Simulation summary

Co (space group P6$_3$/mmc, hexagonal), interstitial carbon diffusion, ferromagnetic, at the highest saddle point for migration in the (001) plane, C coordinated by 6 Co | RPBE | partial charge on carbon from Bader analysis: -0.85 e | carbon atomic volume V from Bader partitioning: 7.9 Å^3 | magnetic moment on the C atom: 0.10 μ_B | Δμ$_{tot}$ relative to the defect-free crystal: -2.3 μ_B
wurtzite AlN (space group P63mc), Hf on Al's site next to interstitial H, charge -1, spin 1/2, about C1 symmetry, nucleus: Al with 4 N at 1.88 to 1.90 Å, 3.2 Å from the atom with the most spin | DD-PBE0 on HSE06 geometries (remark: the sign means little, as η is near 1) | ²⁷Al C$_Q$: 1.95 MHz
gaseous ZnEt(OSiH3), name: ethyl(siloxo)zinc | binary-encounter-Bethe (BEB) theory on G0W0 levels//ωB97X-D3(BJ) (remark: not checked against measurements) | total cross section for ionization by electron impact at 12 eV: 0.397 Å² | total cross section for ionization by electron impact at 15 eV: 1.87 Å² | total cross section for ionization by electron impact at 20 eV: 5.01 Å² | total cross section for ionization by electron impact at 30 eV: 9.55 Å² | total cross section for ionization by electron impact at 50 eV: 13.4 Å² | total cross section for ionization by electron impact at 70 eV: 14.4 Å²
Nb on Te's site in free-standing monolayer 2H-MoTe2 | HSE (remark: such sites, shapes and spins missed their lab check) | net magnetic moment from spin at q = +1: 0.0 μ_B | minimum Nb–Mo distance for defect charge +1: 2.55 Å | Bader charge of the Nb atom in charge state +1: 0.79 e | net magnetic moment from spin at q = 0: 1 μ_B | minimum Nb–Mo distance for defect charge 0: 2.54 Å | Bader charge of the Nb atom in charge state 0: 0.88 e
bare α-Al2O3(0001), reaction SiH2(NHtBu)2 → SiH2(NHtBu)* + NHtBu* (dissociative adsorption), 1.37 nm² cell | RPBE//r²SCAN+rVV10 (remark: r2SCAN+rVV10 missed its lab check on barriers; other bonds change too) | reverse activation energy: 1.11 eV
Si, Au$_\text{Si}$–B$_\text{Si}$ complex, spin-polarized, total moment 2 μB at charge state 0 and 3 μB at charge state -1 | HSE (remark: the spin is unsure; the pair isn't bound at some charges) | E(−1/0) - E$_{VBM}$: 0.57 eV | E$_{CBM}$ - E(−1/0): 0.57 eV
Ti2AlC (space group P63/mmc), Bi migration by the vacancy mechanism, on Al's site, paired with a vacancy of Al | PBEsol on r²SCAN geometries (remark: the same calculation in r2SCAN missed its lab check) | activation energy of diffusion at a fixed vacancy concentration: 0.63 eV
hydroxylated hexagonal La$_2$O$_3$(0001) (10.0 OH nm⁻²), reaction OH* + MeOH → OMe* + H2O (surface group's replacement), 1.20 nm² slab cell | r²SCAN+rVV10 | zero-point vibrational contribution to ΔE$_{ads}$ in the pre-reaction state: 0.05 eV | change in the reaction energy on including ZPE, for separated reactants going to separated products: -0.07 eV
loss of one H atom from adsorbed BH$_3$ to the Mo(321) surface, leaving BH$_2$* and H*, at a fluorine precoverage of 10.8 atoms per nm², simulation cell of 1.11 nm² in the surface plane | rev-vdW-DF2 | length of the breaking B-H bond in the transition state: 1.63 Å | imaginary frequency of the transition state (magnitude, rigid slab): 379 cm⁻¹ | net Bader charge on the adsorbate in the activated complex: -0.76 e | zero-point vibrational energy correction to the forward reaction barrier: -0.08 eV
cubic diamond (C), Zr$_\text{C}$, charge -1, spin 1/2, about D2d symmetry, nucleus: C with 4 C at 1.49 to 1.57 Å, 2.58 Å from the atom with the most spin, mean of 4 alike | HSE | carbon-13 contact hyperfine coupling: -2.22 MHz | dipolar ¹³C hyperfine coupling constant T (A∥ = a$_{iso}$ + 2T): 0.61 MHz | atomic spin population (Voronoi partitioning): 0.008 electrons
α-cristobalite SiO2(101) with 4.9 single silanols per nm², band of the C-C stretch of CH bonded to two C and Ru (the lower in wavenumber of 2 such; one mode per cell) at the reacting site before the step O-Ru(C5H5)* + HCOOH → O-Ru(O2CH)* + CpH (earlier: RuCp2 binds at O-H and loses Cp as CpH), 1.6 nm² cell | GGA-PBEsol (remark: not checked against measurements) | infrared intensity I$_⊥$ (per cell, field perpendicular to the surface plane): 7.0 km/mol
wurtzite-structure ZnO with 16.7% of its cation sites occupied by Mn, no applied stress, one quasirandom Zn$_{40}$Mn$_8$O$_{48}$ supercell, single-domain homogeneous reversal by way of the h-BN-type structure | DFT-LDA (remark: not checked against measurements; a structure has almost no gap, so the k-mesh may be too coarse; an electronic state is unsure; sensitive to the k-mesh or electronic state) | transition-state energy for polarization switching, relative to the initial polar state: 106.6 meV per formula unit | relative energy of the reversed state (initial state = 0, dopants not redistributed): -0.3 meV per formula unit